formula; symmetry; system; method; result
Ca2Rh; I4/mmm, No. 139; -; DFT (PBEsol); V/N 25.9 Å3/atom
LuZrBi; P4/nmm, No. 129; -; optB86b-vdW+U+SOC; calculated E_gap 0.00 eV
ZrTi3B2; P1; P1 order with 46% unlike pairs; r2SCAN meta-GGA; V/N 14.0 Å3/atom
Li2TeCl6; P-31m, No. 162; under uniaxial strain of +4.5% in the [1-100] direction; DSH; calculated E_gap 4.46 eV